DFT results

WCl6 on an otherwise clean Ir(111) surface, adsorbed as the whole molecule, 0.98 per square nanometre
functional: vdW-DF2
remark: at best metastable, as a reacted form is lower in r2SCAN+rVV10
shortest bond from adsorbate W to surface Ir: 2.39 Å